Computed values

## AsO<sub>2</sub>Tl (Cc)
HSE results
calculated lowest direct bandgap: 3.52 eV
calculated band gap in the presence of spin-orbit coupling: 3.06 eV
calculated direct gap E<sub>g</sub>,dir with spin-orbit coupling included: 3.40 eV

## GeN<sub>2</sub>Zr<sub>3</sub> (P6<sub>3</sub>/mmc)
r²SCAN results
bulk modulus B<sub>0</sub>: 193 GPa

## CuTi<sub>4</sub>Zr (P4/mmm)
r²SCAN results
shortest Ti–Cu bond length: 2.69 Å
NN Ti–Ti separation: 2.82 Å
NN Zr–Zr separation: 2.93 Å

## Zr5AsP4 (Immm)
r²SCAN results
hyperbolic bandwidth: 0.00 eV
average interband dielectric loss factor ε″ over the 800–2500 nm band: 18

## Ti<sub>2</sub>V<sub>11</sub> (R-3m)
r²SCAN results
calculated VBM–CBM gap: 0.0 eV

## Rb2Re3Se6 (C2/c)
r²SCAN+rVV10 results
electron effective mass at 6° from the c axis: 0.92 mₑ
effective electron mass at 6° to the a* axis: 2.8 mₑ
electron m* (∥ b): 8.6 mₑ

## InCm<sub>2</sub>SbO<sub>7</sub> (Imma)
r²SCAN results
magnitude of the Cm spin magnetic moment with spin-orbit coupling: 6.17 μ_B

## Ge<sub>2</sub>Ir<sub>2</sub>La<sub>4</sub>Sn<sub>3</sub> (C2/m)
r²SCAN results
La 5d orbital occupancy per atom: 2.2
mean energy of the filled lanthanum 5d states measured from the Fermi level: -2.18 eV
La 4f orbital occupancy per atom: 0.2
mean energy of the filled lanthanum 4f states measured from the Fermi level: -1.60 eV
Ir 5d orbital occupancy per atom: 8.0
mean energy of the filled iridium 5d states measured from the Fermi level: -2.67 eV